First-principles data

SiC (silicon carbide) (P6_3mc), (6,2) 2SSF on (0001), 4H polytype, Zhdanov notation read towards the Si face, 3% compressive strain normal to the plane, including the work against that constant stress / DFT-r2SCAN / expansion normal to the fault plane: -0.009 Å / potential energy offset for electrons across the fault, cation-face side minus anion-face side: -0.359 eV